Simulation summary

* ZnAlInS₂Te₂ (C2, #5): PBEsol (remark: doubtful) electron effective mass 0.23 m0
* Al₄Si₂SeS (Aem2, #39): HLE16 electron effective mass 0.26 m0
* InAl₇As₇P (Cm, #8), +3% (100) biaxial strain, out-of-plane dimension fixed: r²SCAN (remark: doubtful) electron effective mass 0.34 m0
* Ca₂CdZnSe₄ (I4̄2m, #121): r²SCAN electron effective mass 0.21 m0
* CsRbK₂Sr₄Bi₄ (I4mm, #107), +1.6% equibiaxial strain in (001): GLLB-SC electron effective mass 0.21 m0
* Na₂Pt₄SeS₅ (Cm, #8): HSE06 electron effective mass 0.41 m0
* Cd4GeSiO8 (P2/m), on the lattice of Cd4SnSiO8: HSE06 electron effective mass 0.21 m0
* AlGa₄NP₄ (P1, #1), -2.4% equibiaxial strain in (001): AK13 (remark: doubtful) electron effective mass 0.40 m0